{"formula": "Bi31TcAs16S32", "sg": "Pm", "xc": "r2SCAN+rVV10", "remark": "the magnetic order is undecided", "site magnetic moment (max.) [μB]": 1.26, "μ_0M_s [T]": 0.01, "energy gain of the FM state over the most stable alternative spin configuration [meV per magnetic atom]": -1}
{"formula": "manganese metasilicate (MnSiO3)", "sg": "C2/c", "xc": "r2SCAN+U", "site magnetic moment (max.) [μB]": 4.24, "μ_0M_s [T]": 0.00, "energy gain of the FM state over the most stable alternative spin configuration [meV per magnetic atom]": -13}